## PbCaSn$_2$O$_6$ (lead calcium tin oxide) (space group P4/mmm)
LDA results
formation energy per atom: -1.90 eV/atom